First-principles data

## PtNi2Ga(100) surface in #119, slab thickness = 7.5 Å
HSE06 results
computed E_g: 0.0 eV

## Ir3Ni in #47
HSE06 results
N(E) within ~0.2 eV of E_F: 0.832 states/eV per atom
Fermi velocity averaged over the Fermi surface: 4.633 10⁵ m/s

## RbAgC2 in #123
HSE06 results
ΔE_f: 0.3 eV per atom

## Cs2Li4AsSb in #25, neutral antimony vacancy, supercell of 32 atoms
PBEsol results
remark: doubtful: the moment doesn't fit the electron count, so bands are partly filled on this k-mesh
net spin magnetic moment per cell: 0.506 Bohr magnetons
largest single-site spin moment (m_max): 0.015 Bohr magnetons

## NaHgPbSb in #216, substitutional bismuth impurity at the lead site, Bi doping level: 25%
LDA results
remark: doubtful: the moment doesn't fit the electron count, so bands are partly filled on this k-mesh
net spin magnetic moment per cell: 0.683 Bohr magnetons
largest single-site spin moment (m_max): 0.027 Bohr magnetons

## Zr3AlC2 MAX phase, substitutional gallium impurity at the aluminum site, on 1 of 6 sublattice sites
r2SCAN results
N(E) within ~0.4 eV of E_F: 0.272 states/eV per atom

## Rb2NaRuF6 in #225
r2SCAN+D3(BJ) results
cell volume per atom: 15 Å³ per atom

## MgLaYAg(110) surface in #99, slab thickness = 10.6 Å
PBEsol results
surface energy per unit area: 1.0 J/m^2